DFT results

HfO2 in Pca21, #29, N–N defect pair (N_{O}–N_{O}), charge +3, spin 1/2, on the O site with 3 Hf at a mean 2.10 Å and the O site with 4 Hf at a mean 2.18 Å, about C1 symmetry, nucleus: O with 3 Hf at 2.04 to 2.16 Å, 2.62 Å from the atom with the most spin by r²SCAN on HSE06 geometries (remark: the electron may be partly the host's own) => quadrupole coupling eQVzz/h of ¹⁷O 0.87 MHz, net spin on the atom (in its Voronoi cell) 0.027 electrons